Calculated properties

SrYPb4 (I-4m2) by MS-B86bl -> density of states within about 0.2 eV of the Fermi level 0.563 states/eV per atom
Rb2AsOF5 (I4mm) by DFT-LDA -> mean electron effective mass 0.76 m_e
NaYSeTe (I2_12_12_1), (001) in-plane biaxial strain of -0.8% by GGA-PBEsol (remark: doubtful: it relaxed to a cell whose proportions differ from the given one's by over 8%) -> lowest optical phonon at the zone centre (negative if imaginary) 49.81 cm⁻¹, mean electronic relative permittivity 6.205, long-wavelength refractive index (mean over directions) 2.491
VFeF6 (R-3), (0001) in-plane biaxial strain of -1% by r2SCAN meta-GGA (remark: without LO-TO splitting) -> highest zone-center phonon frequency 550 cm-1